Calculated properties

r²SCAN gives BaNiGe (Pnma) an average vibrational frequency of the barium atoms of 73 1/cm, an average vibrational frequency of the nickel atoms of 179 1/cm and an average vibrational frequency of the germanium atoms of 151 1/cm.
r²SCAN predicts that NiRuSe4 (P21/c) has an average vibrational frequency of the nickel atoms of 161 1/cm, an average vibrational frequency of the ruthenium atoms of 199 1/cm and an average vibrational frequency of the selenium atoms of 184 1/cm.
r²SCAN predicts that SiS2 (Pna21) has an average vibrational frequency of the silicon atoms of 386 1/cm and an average vibrational frequency of the sulfur atoms of 260 1/cm.
r2SCAN+rVV10 predicts that lithium formate monohydrate (CH3LiO3) has an average vibrational frequency of the lithium atoms of 442 1/cm, an average vibrational frequency of the hydrogen atoms of 1669 1/cm, an average vibrational frequency of the carbon atoms of 908 1/cm and an average vibrational frequency of the oxygen atoms of 438 1/cm.
r²SCAN predicts that NaNdO2 (I41/amd) has an average vibrational frequency of the sodium atoms of 188 1/cm, an average vibrational frequency of the neodymium atoms of 145 1/cm and an average vibrational frequency of the oxygen atoms of 347 1/cm.
r2SCAN+U gives V2Al2O7 (C2/c) an average vibrational frequency of the aluminum atoms of 430 1/cm, an average vibrational frequency of the vanadium atoms of 345 1/cm and an average vibrational frequency of the oxygen atoms of 464 1/cm.
r²SCAN predicts that Mo2Co21B6 (Fm-3m) has an average vibrational frequency of the molybdenum atoms of 181 1/cm, an average vibrational frequency of the cobalt atoms of 231 1/cm and an average vibrational frequency of the boron atoms of 530 1/cm.
r²SCAN gives ZnMgSrF6 (P-31c) an average vibrational frequency of the strontium atoms of 136 1/cm, an average vibrational frequency of the magnesium atoms of 355 1/cm, an average vibrational frequency of the zinc atoms of 195 1/cm and an average vibrational frequency of the fluorine atoms of 278 1/cm.
r2SCAN+rVV10 gives CaBaTe2 (R-3m) an average vibrational frequency of the barium atoms of 85 1/cm, an average vibrational frequency of the calcium atoms of 149 1/cm and an average vibrational frequency of the tellurium atoms of 88 1/cm.
r²SCAN gives Al2GeO5 (Cmcm) an average vibrational frequency of the aluminum atoms of 424 1/cm, an average vibrational frequency of the germanium atoms of 290 1/cm and an average vibrational frequency of the oxygen atoms of 517 1/cm.
r²SCAN gives Na2Al(OH)4Cl (P4/nmm) an average vibrational frequency of the sodium atoms of 171 1/cm, an average vibrational frequency of the aluminum atoms of 462 1/cm, an average vibrational frequency of the oxygen atoms of 415 1/cm, an average vibrational frequency of the hydrogen atoms of 1648 1/cm and an average vibrational frequency of the chlorine atoms of 129 1/cm.
r²SCAN gives Na2Mg(CO3)2 (R-3) an average vibrational frequency of the sodium atoms of 189 1/cm, an average vibrational frequency of the magnesium atoms of 319 1/cm, an average vibrational frequency of the carbon atoms of 1022 1/cm and an average vibrational frequency of the oxygen atoms of 512 1/cm.
r2SCAN+rVV10 gives C12H26Cl2N2O2 (P-1) an average vibrational frequency of the carbon atoms of 843 1/cm, an average vibrational frequency of the hydrogen atoms of 1712 1/cm, an average vibrational frequency of the oxygen atoms of 459 1/cm, an average vibrational frequency of the nitrogen atoms of 804 1/cm and an average vibrational frequency of the chlorine atoms of 127 1/cm.
r²SCAN predicts that Ru2SrBa3O9 (C2/c) has an average vibrational frequency of the barium atoms of 84 1/cm, an average vibrational frequency of the strontium atoms of 175 1/cm, an average vibrational frequency of the ruthenium atoms of 254 1/cm and an average vibrational frequency of the oxygen atoms of 377 1/cm.
r²SCAN predicts that KSb4F13 (I-4) has an average vibrational frequency of the potassium atoms of 108 1/cm, an average vibrational frequency of the antimony atoms of 150 1/cm and an average vibrational frequency of the fluorine atoms of 268 1/cm.
r2SCAN+rVV10 gives SnTeSe (C2/m) an average vibrational frequency of the tin atoms of 117 1/cm, an average vibrational frequency of the tellurium atoms of 98 1/cm and an average vibrational frequency of the selenium atoms of 130 1/cm.
r2SCAN+rVV10 predicts that ZnBr2 (I41/acd) has an average vibrational frequency of the zinc atoms of 149 1/cm and an average vibrational frequency of the bromine atoms of 113 1/cm.
r2SCAN+U gives SnMn2MgO6 (R3) an average vibrational frequency of the magnesium atoms of 300 1/cm, an average vibrational frequency of the manganese atoms of 271 1/cm, an average vibrational frequency of the tin atoms of 209 1/cm and an average vibrational frequency of the oxygen atoms of 438 1/cm.
r2SCAN+rVV10 predicts that Hg2GeO4 (Fddd) has an average vibrational frequency of the mercury atoms of 92 1/cm, an average vibrational frequency of the germanium atoms of 288 1/cm and an average vibrational frequency of the oxygen atoms of 425 1/cm.
r²SCAN gives ErRbO2 (R-3m) an average vibrational frequency of the rubidium atoms of 102 1/cm, an average vibrational frequency of the erbium atoms of 139 1/cm and an average vibrational frequency of the oxygen atoms of 366 1/cm.
r²SCAN gives infinite-layer CuCaO2 an average vibrational frequency of the calcium atoms of 212 1/cm, an average vibrational frequency of the copper atoms of 225 1/cm and an average vibrational frequency of the oxygen atoms of 368 1/cm.
r²SCAN gives ZnHf5Sb3 (P6_3/mcm) an average vibrational frequency of the hafnium atoms of 115 1/cm, an average vibrational frequency of the zinc atoms of 181 1/cm and an average vibrational frequency of the antimony atoms of 144 1/cm.
r²SCAN gives TlNa3O2 (Pnma) an average vibrational frequency of the sodium atoms of 194 1/cm, an average vibrational frequency of the thallium atoms of 84 1/cm and an average vibrational frequency of the oxygen atoms of 307 1/cm.
r²SCAN predicts that MgIrTaO6 (P42nm) has an average vibrational frequency of the magnesium atoms of 320 1/cm, an average vibrational frequency of the iridium atoms of 203 1/cm, an average vibrational frequency of the tantalum atoms of 151 1/cm and an average vibrational frequency of the oxygen atoms of 465 1/cm.